Computed values

Task: estimate the r²SCAN result for a Ga atom (bonded to 4 O at 1.82 to 1.90 Å) in a-InGaZnO<sub>4</sub> model prepared by cooling at 3 K/ps (melt-quench model no. 8, without defects) (remark: such values missed their lab check; a learned potential made the glass).
Answer: C_Q(⁷¹Ga) 13.4 MHz and asymmetry η<sub>Q</sub> of the quadrupole coupling tensor 0.59

Q: What does r²SCAN give for a Ga atom (with a share of the trapped electrons; neighbours O at 1.90, 1.95 and 2.02 Å; nearest metal Ga at 2.48 Å; 2.84 Å from the defect) at interstitial H (charge -1; as a hydroxyl; nearest metals Ga at 2.5 Å, Ga at 2.6 Å, Ga at 2.6 Å, Ga at 2.7 Å and Ga at 2.8 Å) in Ga-Zn-O in the amorphous phase (Ga:Zn at. ratio 5:1) (remark: such values missed their lab check; a learned potential made the glass; metals trap two of the electrons, and in HSE06 such forms are almost never as stable as charge +1)?
A: The C_Q(⁷¹Ga) is -35.5 MHz and the asymmetry η<sub>Q</sub> of the quadrupole coupling tensor is 0.56.